Calculated properties

compound; symmetry; system; functional; remark; result
SrScCuTe3; P21/m; (010) facet, thickness t = 10.5 Å; r2SCAN+rVV10; -; surface formation energy 0.74 J/m²
strontium zinc oxide; Pnma; (100) facet, thickness t = 5.8 Å; HSE03; -; IP 5.88 eV
Ti3Co5Al2; P4/mmm; (110) facet, thickness t = 6.2 Å; r²SCAN; doubtful; net spin moment 0.25 μB/atom
LaScNi2Sn2; P-3m1; -; r²SCAN; -; "length of lattice vector a 4.444 Å; lattice constant c 7.346 Å"
TiNbRu2; P4/mmm; neutral vacancy on the Nb sublattice, 32-atom supercell, referenced to the pure elements; MS-B86bl; doubtful: it includes the strain energy of another functional's geometry; formation energy 1.42 eV
Sr3Au4Cu2; C2/m; -; r²SCAN; -; DOS near E_F (about ±0.4 eV) 0.373 states/eV per atom
Pb3SnSe4; -; (110) film, about 12 Å thick ({100} on the underlying cubic axes), with Cd for the outermost Sn; HISS; -; IP 4.51 eV
magnesium metagermanate; P21/m; -; r2SCAN+rVV10; -; average electron effective mass 0.39 mₑ
Zr4S5SeTe2; Pm; atomically thin sheet, N = 2 layers; HSE06+D3(BJ); -; calculated electronic band gap 0.47 eV
MgCd2HgTe4; I-42m; neutral Hg antisite on the Mg site, 40-atom supercell, referenced to the pure elements; PET-OMAD-S+D3(BJ) (machine-learned potential); -; formation energy 1.39 eV
RhPd2In4; I4/mmm; neutral Rh-on-In antisite, 28-atom cell, from the pure elements; r²SCAN; -; formation energy 0.69 eV
Nb7Mo; I4/mmm; -; MACE-MPA-0 (machine-learned potential); -; frequency of the lowest Γ-point optical mode (negative values denote imaginary frequencies) 117.4 cm⁻¹